DFT results

## C (0001) [P63/mmc]/RbDyS2 (10-14) [R-3m]
r²SCAN+rVV10 results
remark: this method failed a lab check: work of separation
work of separation: 0.30 J/m²

## NaLuS2 (10-14) [R-3m]/CaCN2 (01-12) [R-3m]
r²SCAN+rVV10 results
work of separation: 0.61 J/m²
shortest distance across: 2.32 Å
interface dipole: 0.70 eV